DFT results

With r²SCAN, we obtain for a Zn atom (bonded to 4 O; 2.52 Å from the defect) at interstitial H (charge -1; as a hydroxyl; nearest metals Zn at 2.3 Å, Zn at 2.5 Å, Zn at 2.8 Å, Zn at 3.0 Å and Zn at 3.4 Å) in amorphous Ga-Zn oxide (Ga:Zn = 1:5) (remark: such values missed their lab check; a learned potential made the glass; metals trap two of the electrons, and in HSE06 such forms are almost never as stable as charge +1; includes a lasting rearrangement of the glass) a ⁶⁷Zn C_Q of -23.0 MHz and a quadrupolar asymmetry parameter ηQ of 0.60.